Formula, Space group, System, Method, Remark, Result
monoclinic Sc₃Se₂S₂, "C2/m, monoclinic", "(001) in-plane biaxial strain of +3%, no out-of-plane cell relaxation", AM05, -, density of electronic states g(E) within roughly 0.2 eV on either side of the Fermi level 0.336 states/eV per atom
tetragonal SrPdGe₃, "I4mm, tetragonal", external pressure of 5 GPa, r²SCAN, doubtful, density of electronic states g(E) within roughly 0.2 eV on either side of the Fermi level 0.338 states/eV per atom
TiNb3, P4/mmm, -, HSE06, -, density of electronic states g(E) within roughly 0.2 eV on either side of the Fermi level 1.272 states/eV per atom; mean Fermi velocity ⟨vF⟩ 5.149 10⁵ m/s
hexagonal Rh, "P6₃/mmc, hexagonal", -, MS2, -, density of electronic states g(E) within roughly 0.2 eV on either side of the Fermi level 1.349 states/eV per atom; total energy with respect to the face-centered cubic phase 35.11 meV/atom
TiAg2In, P4mm, -, PBEsol, -, density of electronic states g(E) within roughly 0.2 eV on either side of the Fermi level 0.754 states/eV per atom; mean Fermi velocity ⟨vF⟩ 3.466 10⁵ m/s; shear modulus (VRH average) 37.31 GPa; Hill-averaged Young's modulus 100.7 GPa; elastic constant C11 152.1 GPa; elastic constant C12 78.74 GPa
trigonal Mg₂Pd₃Sb, "P-3m1, trigonal", (0001) plane strained biaxially by -2.4%, HSE06, -, density of electronic states g(E) within roughly 0.2 eV on either side of the Fermi level 0.291 states/eV per atom; ΔE vs. the undeformed cell 12.95 meV/atom; mean in-plane stress σ∥ (positive = tensile) -5.480 GPa
Na2NiZnO4, P2/m, -, r²SCAN, -, density of electronic states g(E) within roughly 0.2 eV on either side of the Fermi level 0.266 states/eV per atom
trigonal Ti₃S₂Se₄, "P3m1, trigonal", (0001) plane strained biaxially by -0.5%, r²SCAN+D3(BJ), -, density of electronic states g(E) within roughly 0.2 eV on either side of the Fermi level 0.207 states/eV per atom; ΔE vs. the undeformed cell 0.525 meV/atom; mean in-plane stress σ∥ (positive = tensile) -0.732 GPa
K2CdF6, Fm-3m, -, LDA, "doubtful: a missing or small moment may come from starting with too little spin, or none", density of electronic states g(E) within roughly 0.2 eV on either side of the Fermi level 0.779 states/eV per atom
RbPtH2, Cmcm, -, r²SCAN+D3(BJ), "doubtful: the k-mesh, or the interpolation on it, may be too coarse", density of electronic states g(E) within roughly 0.2 eV on either side of the Fermi level 0.108 states/eV per atom
tetragonal TaVSi₂P₂, "P4mm, tetragonal", -, PBEsol, -, density of electronic states g(E) within roughly 0.2 eV on either side of the Fermi level 0.264 states/eV per atom; shear modulus (VRH average) 108.4 GPa; Hill-averaged Young's modulus 271.6 GPa; elastic constant C11 341.9 GPa; elastic constant C12 110.6 GPa; elastic constant C13 77.68 GPa
MnP-type WP, "Pnma, orthorhombic", +2% [100] uniaxial strain, LDA, -, density of electronic states g(E) within roughly 0.2 eV on either side of the Fermi level 0.446 states/eV per atom